Computed values

According to SevenNet-l3i5 (machine-learned potential), cubic Zr$_{6}$AgIn [Pm$\bar{3}$] has an E$_{form}$ of -0.12 eV atom⁻¹.

According to LDA (VWN), tetragonal LaBiO$_{2}$Te [I4mm] has a directionally averaged hole effective mass (harmonic mean) of 0.547 mₑ.

At the HISS level, hexagonal TiAl$_{2}$ [P6$_{2}$22] (lattice fixed to that of TiSi$_{2}$) (remark: without LO-TO splitting) shows a top zone-centre optical mode of 473 cm-1.

At the HSEsol level, 3R-niobium disulfide shows an average DOS within approximately ±0.2 eV of the Fermi level of 0.735 states/eV per atom and an avg. Fermi velocity v$_{F}$ of 2.803 10⁵ m/s.